Computed values

single Cu atom adsorbed on a pseudomorphic Co bilayer on Rh(111) by PBEsol (remark: the added element's arrangement is assumed) -> energy of the hcp hollow relative to the fcc hollow -0.029 eV